Al2 Ni1 Ti1 in I4/mmm was studied in PBE (remark: doubtful), where its net moment equals 0.27 μB per atom.
Within r2SCAN, olivine lithium manganese arsenate is found to have a net moment of 0.00 μB per atom.